DFT results

formula  symmetry  case  experiment  theory  remark  result
Hf2TiSiC4  P3m1  -  -  SCAN+rVV10  -  mean electron effective mass 0.52 m_e
BeCdSeTe  Pmm2  +0.5% uniaxial strain along [001]  -  r2SCAN  -  volume 25.5 Å³/atom
InGa2Al3As6  P3m1, no. 156  -  -  HSE06  -  theoretical band gap 1.22 eV
alpha-gallium sesquioxide  -  -  Ga2O3 (C2/m): formation enthalpy -2.24 eV/atom (298 K)  r²SCAN+D3(BJ)-ATM  -  formation energy -2.10 eV/atom
Ga6P3As2Sb  P3m1  -  -  PBEsol  -  bulk modulus 71 GPa
Ir2RhAl3  Cmmm, no. 65  -2% (001) biaxial strain  -  PBEsol+DMFT  -  largest lasting moment of a d shell in the paramagnet 0.037 μB; largest instantaneous moment of a d shell 1.109 μB; mass enhancement of the quasiparticles 1.020
CoFe2Cu2  P2/m, no. 10  -  -  r²SCAN+SOC  -  density of states within about 0.4 eV of the Fermi level 0.625 states/eV per atom; largest spin moment on one atom 2.869 μB; largest orbital moment on one atom, in size 0.074 μB
CaMg5Sb4  P-3m1, no. 164  -  -  mBEEF  -  volume 27.2 Å³/atom
In3YSb2Te6  Cm, no. 8  -  -  optB88-vdW  -  hole mass (harmonic mean over directions) 0.439 m_e
RbLiH2Cl4  I422, no. 97  -  -  PBEsol+D3(BJ)  -  lowest optical phonon at the zone centre (negative if imaginary) -175.6 cm⁻¹
H2AlCl5  P1, no. 1  -  -  rVV10  doubtful  hole mass (harmonic mean over directions) 4.345 m_e
BaLaSn2O6  Fm-3m, no. 225  with the lattice vectors of BaLaAl2O6  -  HSE06  doubtful: the average over energy may be far from the value at the Fermi level itself, and can even change the other way  density of states within about 0.2 eV of the Fermi level 0.153 states/eV per atom
TaV3In2C2  P3m1, no. 156  -  -  PBEsol  -  density of states within about 0.2 eV of the Fermi level 0.626 states/eV per atom; shear modulus (Hill average) 111.7 GPa; Young's modulus (Hill average) 275.8 GPa; elastic constant C11 323.1 GPa; elastic constant C12 83.61 GPa; elastic constant C13 113.9 GPa
TiTaC  I41md, no. 109  -  -  SevenNet-l3i5 (machine-learned potential)  without LO-TO splitting  highest zone-center phonon frequency 660 cm-1
Ti2Ta5W  C2, no. 5  -  -  r2SCAN  -  density of states within about 0.4 eV of the Fermi level 1.238 states/eV per atom; shear modulus (Hill average) 62.85 GPa; Young's modulus (Hill average) 169.5 GPa; highest zone-centre vibration of the computed cell 236.1 cm⁻¹; energy of mixing from TiW3 and TiTa3 in the Immm structure -16.67 meV/atom; Poisson's ratio (Hill average) 0.348
VWSe3Te  P3m1, no. 156  -  -  r²SCAN+rVV10  -  net magnetic moment 0.16 μB/atom